{"compound": "ruthenium", "space_group": "P6₃/mmc", "system": "under (0001)[21̄1̄0] shear, all other stress components relaxed", "method": "r²SCAN", "remark": "not checked against measurements; in r2SCAN an instability sets in before the peak", "shear strain (engineering) at peak stress [%]": 15.9}